Simulation summary

| Compound | Space group | Method | Result |
|---|---|---|---|
| monoclinic ZrZn11Al | C2/m | DFT (r2SCAN) | 11 component of the elastic stiffness tensor in Voigt notation 149 GPa; 12 component of the elastic stiffness tensor in Voigt notation 68.1 GPa; 13 component of the elastic stiffness tensor in Voigt notation 75.1 GPa; 22 component of the elastic stiffness tensor in Voigt notation 184 GPa; 23 component of the elastic stiffness tensor in Voigt notation 73.8 GPa; 33 component of the elastic stiffness tensor in Voigt notation 183 GPa |
| Ti5Ni4In | P4/m | DFT (r2SCAN) | 16 component of the elastic stiffness tensor in Voigt notation -5.2 GPa |